First-principles data

formula	symmetry	case	functional	remark	γ_surf [J/m2]
Sc2BiYS6(0001) surface	R3, rhombohedral	-	r2SCAN	-	0.48
Zn3Pt5(221) surface	Cmmm, orthorhombic	-	r2SCAN	-	1.54
Pd3Tl	Pm-3m	(111) surface	r2SCAN	-	1.02
Hf3GeB4	P-6m2	(10-12) surface	r2SCAN	-	2.59
ZnBeGaPN4	Pc	(110) surface	r2SCAN	may be polar	1.67
GdAl2	Fd-3m	(331) surface	r2SCAN	-	1.39
CaY3CuAu3GaSi3	P63/mmc	(0001) surface	r2SCAN	-	1.40
Bi3OTe3(12-31) surface	P63/m, hexagonal	-	r²SCAN+rVV10	-	0.40
Sr2BaGeO5(101) surface	I4/mcm, tetragonal	a different cut	r2SCAN	may be polar	1.24
ZnMg4S5(101) surface	P2/m, monoclinic	-	r²SCAN+rVV10	-	0.67
RuN2(110) surface	Pnnm, orthorhombic	-	r2SCAN	-	1.38
Sn2InTe2Br(101) surface	P21/m, monoclinic	-	r²SCAN+rVV10	-	0.31